Calculations on the band of the wag of NH2 bonded to Si (mixed with the motion of the slab's own bonds; 6 modes per cell) at the reacting site before the step N-H* + HfCl4 → N-HfCl3* + HCl on β-Si3N4(10-10) with 4.5 NH2 and 4.5 NH per nm² (1.3 nm² cell) with GGA-PBEsol (remark: not checked against measurements; less sure, as it couples to atoms that were held; rough, from few k-points) yield a total in-plane IR intensity per cell (both components added) of 2400 km/mol.

With rev-vdW-DF2, we obtain for the band of the umbrella of GeH3 bonded to Si (2 modes per cell) at the reacting site after the step Ge2H6(g) → GeH3* + GeH3* (at two neighbouring top atoms (bare Si and bare Si)) on otherwise H-passivated (111) surface of Si (1.2 nm² cell) (remark: not checked against measurements; the product may have lower forms) a surface-normal component of the infrared intensity per cell of 130 km/mol.

Calculations on the band of the bend of CH bonded to two C and Hf (mixed with the C-C stretch of CH bonded to two C and Hf; umbrella of CH3 bonded to N; the highest in wavenumber of 6 such; 3 modes per cell) at the reacting site before the step O-Hf(C5H5)(NMe2)(OH)* + H2O → O-Hf(C5H5)(OH)2* + HNMe2 (earlier: HfCp(NMe2)3 binds at O-H and loses NMe2 as HNMe2, then H2O replaces the grafted group's NMe2 with OH, releasing HNMe2) on (101) surface of α-cristobalite SiO2 with 4.9 Q³ silanols/nm² (1.6 nm² cell) with rev-vdW-DF2 (remark: not checked against measurements) yield a surface-normal component of the infrared intensity per cell of 3.6 km/mol.

Calculations on the band of the O-H stretch of hydrogen-bonded OH bonded to Ga and In (one mode per cell) at the reacting site before the step O-H* + O-SiH2(NHtBu)* → (O)2SiH2* + tBuNH2 (earlier: SiH2(NHtBu)2 binds at O-H and loses NHtBu as tBuNH2) on amorphous InGaZnO4 with 6.9 OH per nm² (1.2 nm² cell) with GGA-PBEsol (remark: not checked against measurements; one small patch, and a learned potential made the glass) yield a surface-normal component of the infrared intensity per cell of 380 km/mol.